DFT results

MgB2F8 in C2/m, sheet, 2 layers; HSE06+D3; calculated smallest direct gap 10.41 eV
Mg2SiO4 in Fd-3m, Ir substituting for Mg, 1 in 8; HSE06; calculated gap between filled and empty levels 1.325 eV; net spin moment of the cell 1 μB; largest spin moment on one atom 0.685 μB
Ru4RhPt3 in P4mm, (110) surface, 9.5 Å film; LDA; work function 5.28 eV
PdAl2 in Pnma, Au substituting for Pd, 1 in 8; HSE06; density of states within about 0.4 eV of the Fermi level 0.189 states/eV per atom
monoclinic ordered ZnCuSn1.5Si0.5P4 in C2; HSE06 (remark: doubtful: it includes the strain energy of another functional's geometry); formation energy -0.11 eV/atom
orthorhombic Ga2InPd8 in Immm, Ni_Pd (next to 2 Ga, 2 In and 7 Pd), 1-in-24 replacement; r2SCAN+rVV10; density of states within about 0.4 eV of the Fermi level 0.438 states/eV per atom
trigonal Y3AsTe2 in P-3m1, Zr_Y (next to 3 As and 3 Te), 1-in-12 replacement; LDA (remark: doubtful: it includes the strain energy of another functional's geometry); substitution energy 1.45 eV
Cr3Si-type NiV3, Ti_V, 1-in-24 replacement; vdW-DF2 (remark: doubtful: it includes the strain energy of another functional's geometry); substitution energy -0.18 eV